At the DFT-r2SCAN level, Au2Zr5N4 (R-3m) shows a net spin moment of 0.0 Bohr magnetons per atom.

According to PBE0, orthorhombic Na2AcF5 (Cmcm) has a net spin moment of 0.0 Bohr magnetons per atom.

According to DFT-r2SCAN, alpha-Na3PO4 (P-42_1c) has a net spin moment of 0.0 Bohr magnetons per atom.

At the DFT-r2SCAN level, orthorhombic Mn4Sn3 (Pnma) shows a net spin moment of 2.1 Bohr magnetons per atom.